| Compound | Symmetry | System | Method | Remark | Result |
|---|---|---|---|---|---|
| Fe2P-type Pt2Ge | P-62m | r2SCAN structure | PBEsol | - | Sharvin conductance per unit area through the (0001) plane 0.464 ×10¹⁵ S/m²; Sharvin conductance per unit area through the (10-10) plane 0.306 ×10¹⁵ S/m²; Sharvin conductance per unit area through the (11-20) plane 0.315 ×10¹⁵ S/m²; Sharvin conductance per unit area through the (10-11) plane 0.421 ×10¹⁵ S/m² |
| amorphous SiO2 with 4.1 OH per nm² | - | O atom (in a molecule with no bond to the surface; bonded to C; one of 6 alike) of intact adsorbed Mo(CO)6, coverage 0.69 per nm² | r²SCAN on r²SCAN+rVV10 geometries | one small patch, and a learned potential made the glass; the surface is metastable, as it has a lower form | ground-state Bader charge of O -1.14 e; Bader charge of O with the core hole (hole charge included) -0.67 e; core-hole-induced increase in the adsorbate's Bader electron count (overestimates CT) 0.04; range (max − min) of O 1s shifts over like atoms in the initial-state approximation 0.35 eV |
| aqueous cleavage of the Si-Si bond of SiH(OSiH3)2-SiH3 (a cluster model of silicon's native oxide) by HF | - | 3 added explicit waters, c(etchant) = 1 mol/L, along the associative path | ωB97M-V/SMD//B3LYP-D4 | this method missed its lab check; the change with temperature is unreliable | activation free energy at 80 °C (largest rise from the reactants or any earlier minimum) 99.9 kJ mol⁻¹; log₁₀(k_TST/s⁻¹) per bond (80 °C, [etchant] = 1 M) -1.9 |
| phosphorus substituting for selenium in a free-standing 2H Janus MoSSe single layer | - | - | rev-vdW-DF2 | - | most stable charge state for EF at midgap -1 e |
| Al2Ca | No. 227 | Al-rich by 0.2 at.% | r²SCAN + transition-state theory with r²SCAN vibrations | this method missed its lab check on diffusion in compounds; a lower path may exist | activation energy for net-transport (not tracer) diffusion of Al at 300 °C 1.66 eV; lg D of Al at 100 °C, mass-transport diffusivity rather than tracer diffusivity, D in cm² s⁻¹ -29.2; lg D of Al at 300 °C, mass-transport diffusivity rather than tracer diffusivity, D in cm² s⁻¹ -21.6; lg D of Al at 400 °C, mass-transport diffusivity rather than tracer diffusivity, D in cm² s⁻¹ -19.2; pre-exponential term D0 of Al diffusion (net transport, not tracer) 9e-08 cm²/s; activation volume ΔV* of the net-transport diffusion coefficient of Al (not the tracer coefficient) 1.25 atomic volumes |
| diamond cubic Si | Fd-3m | Ge on Si's site next to a vacancy of Si, net spin 1 μB at charge +1 and 0 μB at charge 0 | r²SCAN | the spin is unsure; this method missed its lab check | transition level ε(+/0) measured from the VBM 0.07 eV; transition level ε(+/0) measured down from the CBM 0.71 eV |
| tetragonal (P42/nmc) Hf0.5Zr0.5O2 with Al on 6.25% of the cation sites and compensating vacancies on 1.56% of the O sites | - | clamped to the polar phase's (111) plane at -2% biaxial strain, in its own lowest orientation, one quasi-random Hf15Zr15Al2O63 cell | r²SCAN+rVV10 | the tetragonal cell is distorted, and is tetragonal only on average | effective CN of Al 4.2; mean bond length around Al 1.835 angstrom; effective CN of Hf 6.3; mean bond length around Hf 2.115 angstrom; effective CN of Zr 6.6; mean bond length around Zr 2.144 angstrom |
| zincblende GeSi | No. 216 | Cu(Ge) | DD-RSH-CAM | this method missed its lab check on levels | zero-phonon transition energy for hole capture by the q = -2 defect 0.68 eV; structural relaxation energy after a defect of charge -2 captures a hole 0.11 eV; avg. phonon energy (h⁺ capture at q = -2) 36 meV; Huang–Rhys factor (lower bound) for hole capture in the -2 charge state 3.0; classical NMP hole-capture barrier (initial charge state -2) 0.75 eV; peak photon energy emitted if hole capture by the -2 charge state is radiative 0.57 eV |
| 3C-silicon carbide | - | O(i), in the lowest-energy configuration along its migration path | HSE06 | depends on the cell's size; not checked against measurements | lowest principal elastic dipole moment at charge 0 (positive sign: defect expands the lattice) 2.7 eV; second-largest principal component of the elastic dipole tensor for charge state 0 (positive if the defect expands the lattice) 5.6 eV; elastic dipole tensor, max. principal value (q = 0, > 0 for expansion) 35.3 eV |
| subsurface interstitial O under the Cu(100) surface | - | 1.7 O atoms/nm², most stable site up to 2.15 Å deep | rev-vdW-DF2 | this method missed its lab check on pure metals | energy change on absorbing O from H2O(g) and releasing H2(g) (negative if energetically favourable) 2.59 eV; energy relative to the O adatom 2.33 eV |
| single rhodium atom substituted into the molybdenum lattice 4.4 Å beneath the (110) face | - | - | rev-vdW-DF2 | - | Rh z-coordinate relative to the top atoms of the clean slab (positive towards vacuum) -4.38 angstrom; Rh displacement from the ideal lattice site 0.01 angstrom; shortest d(Rh–Mo) 2.76 angstrom; atoms-in-molecules (AIM) charge of rhodium -0.86 e; greatest distance moved by a host atom 0.06 angstrom |
| CaNiGeH | No. 129 | DFT-r2SCAN optimised crystal structure | PBEsol | - | Sharvin conductance per unit area through the (001) plane 0.0838 ×10¹⁵ S/m²; Sharvin conductance per unit area through the (100) plane 0.619 ×10¹⁵ S/m²; Sharvin conductance per unit area through the (110) plane 0.596 ×10¹⁵ S/m²; Sharvin conductance per unit area through the (101) plane 0.565 ×10¹⁵ S/m²; Sharvin conductance per unit area through the (111) plane 0.570 ×10¹⁵ S/m² |